Calculated properties

We ran revTPSS on TaNbC (space group P3m1) and found that its volume is 14 Å³/atom.